First-principles data

formula & case & method & remark & ΔE_mix vs. isostructural 2D SiS2 and 2D SiSe2 [meV per atom] \\
\hline
SiSeS & 2D sheet & HSE06 & doubtful: it includes the strain energy of another functional's geometry & 3.940 \\